DFT results

r²SCAN run on Hf6VZn5 in Cmmm (remark: doubtful) finished: Hill shear modulus = 52.80 GPa, VRH-averaged elastic modulus E = 138.6 GPa, Poisson's ratio (Voigt–Reuss–Hill average) = 0.312, speed of sound (longitudinal, polycrystalline) = 4.149 km s⁻¹, isotropic aggregate V_S = 2.168 km s⁻¹, θ_D from elastic constants = 276.3 K
PET-OMat-S (machine-learned potential) run on Co4Ge4TiZr3 in Cm finished: E_f = -0.6 eV/atom
PET-MAD-S 1.6 (machine-learned potential) run on AlGeSc in P4/nmm finished: volume = 18 Å³/atom
r²SCAN run on CaBi2O4 in C2/m, Sb substituting for Bi, 1 in 8 finished: substitution energy E_sub = -0.4 eV
GGA-PBEsol run on Ti2W3, (0001) film, about 9 Å thick ({111} on the underlying cubic axes), with Ta for the outermost Ti finished: average DOS within approximately ±0.2 eV of the Fermi level = 0.752 states/eV per atom
HSE run on Sb2SnTi6 in P-62m, (10-10) surface, 6.2 Å thick finished: calculated bandgap energy = 0.0 eV
r²SCAN run on AlFeMn in P4/nmm (remark: doubtful) finished: lowest optical-branch frequency at the BZ center (negative for an imaginary mode) = 143.1 cm^-1
HSEsol run on FrI3Zn in Cmc21, (010) surface, 14.7 Å thick finished: ionization potential = 6.6 eV
r²SCAN run on Nb2PbSn3 in Fdd2 finished: bulk modulus K = 100 GPa
GGA-PBEsol run on N2NbTa in P-3m1 finished: bulk modulus K = 341 GPa
r2SCAN+D3(BJ) run on AlTi2 in Pnma, (010) surface, 9.0 Å thick finished: surface energy γ = 2.5 J m⁻²
r2SCAN+D3(BJ) run on BiSbSe3 in Pmn21, neutral Se vacancy (site 3 of 6), 40-atom cell finished: average nearest-neighbor outward relaxation at the defect site = -0.205 Å, maximum atomic displacement in the host lattice = 0.653 Å
GAM run on SnGe2Si3N8 in R-3m, As substituting for N (next to 1 Ge and 3 Si), 1 in 16 (remark: doubtful: it includes the strain energy of another functional's geometry) finished: substitution energy E_sub = 3.5 eV
r2SCAN+SOC run on AlAu2Hf in P63/mmc, (10-10) surface, 7.6 Å thick (remark: doubtful) finished: average DOS within approximately ±0.2 eV of the Fermi level = 0.520 states/eV per atom
GGA-PBEsol run on Ba3CaSeTe3 in Amm2 finished: E_f = -1.8 eV/atom
r2SCAN+SOC run on AgPd2W in P4/mmm, neutral Pd monovacancy (VPd), simulation box of 32 atoms finished: average DOS within approximately ±0.4 eV of the Fermi level = 0.534 states/eV per atom
r2SCAN+D3(BJ) run on SSb in P-3m1, As incorporated on the Sb sublattice (AsSb) (site 2 of 3), site fraction 1/24 (remark: doubtful: it includes the strain energy of another functional's geometry) finished: substitution energy E_sub = 0.3 eV
HSE run on In5SSe2Te2 in R3m, P incorporated on the S sublattice (PS), site fraction 1/4 finished: substitution energy E_sub = 0.6 eV
HSE run on Cl6LiRbSn in P312 finished: calculated bandgap energy = 4.5 eV
DFT-LDA run on F6HfRb2 in P-3m1, Ca incorporated on the Rb sublattice (CaRb), site fraction 1/6 (remark: doubtful: it includes the strain energy of another functional's geometry) finished: substitution energy E_sub = 0.9 eV
HSE run on TlInSe in C2/m finished: calculated bandgap energy = 0.0 eV
rev-vdW-DF2 run on La2Pd3AgGe4 in C222, Ga substituting for Ge (site 1 of 3), 1 in 12 (remark: doubtful: it includes the strain energy of another functional's geometry) finished: substitution energy E_sub = -0.2 eV
r²SCAN run on BiCuS3Sr in P21/m, (001) surface, 8.4 Å thick finished: ionization potential = 4.7 eV
HSE run on CaRuGa2 in Pnma, (100) surface, 7.3 Å film (remark: doubtful: it includes the strain energy of another functional's geometry) finished: surface energy γ = 1.3 J m⁻²